First-principles data

compound  case  theory  remark  Hf 4f7/2 core-level shift with respect to the substrate line [eV]  final-state (screening) contribution to the Hf 4f7/2 binding energy shift from the substrate line [eV]
fluorinated monoclinic HfO2(-111), with 18.3 F per nm²  surface Hf atom (bonded to 3 O and 4 F, and to O of the adsorbate; 2.2 Å below the adsorbate-free surface's top heavy atom) beside intact adsorbed W(CO)6, coverage 0.76 per nm²  r2SCAN ΔSCF on r2SCAN+rVV10 geometries  its lab check passed, but had no case like this; the surface is metastable, as it has a lower form; a bond of the surface opens; less sure, as electrons probably drifted into a level that the hole pulls down; less sure for a transition metal in a compound  0.90  0.08